Compound	Space group	Case	Functional	Remark	Lowest frequency of resonant phonon scattering, identified from phase shifts, sharp or broad [THz]
ZnInGaO4	#160	Ga vacancy, ordered structure, -3 charge state	HSE06 (partly with r2SCAN force constants) + T-matrix	not checked against measurements; the defect's scattering is probably a little low; a charged defect's resonance can depend on the cell's size; the real, disordered material conducts heat much less well; a lower structure may have been missed; this charge state may not be the stable one	2.3